Computed values

PET-OMAD-S (machine-learned potential) gives Hf6O (P-31m, trigonal) a lowest optical phonon frequency at Γ (imaginary shown as negative) of 86.80 cm⁻¹.

DFT-PBEsol predicts that CoSr3O6 (C2/m, monoclinic) (on the lattice of Ba3CoO6) has a lowest optical phonon frequency at Γ (imaginary shown as negative) of 65.11 cm⁻¹.